First-principles data

Within r2SCAN, Ho1 Na2 S4 Sb1 (P2/m, monoclinic) is found to have an effective hole mass along a direction 6° from the a axis of 0.26 m_0, a hole effective mass along b of 1.5 m_0 and a mh* (6° from c*) of 1.6 m_0.
Cr1 Rh2 V1 (P4/mmm, tetragonal) was studied in r2SCAN, where its formation energy from the elements equals -0.28 eV per atom.
Within r2SCAN, Au1 Ga1 Sb1 (P-1, triclinic) is found to have a calculated energy band gap of 0.00 eV.
Within r2SCAN, Co2 Fe2 Y1 (I4/mmm, tetragonal) is found to have a nearest-neighbour Co–Co distance of 2.27 Å, a first-neighbor distance r(Fe–Co) of 2.36 Å and a first-neighbor distance r(Y–Co) of 3.00 Å.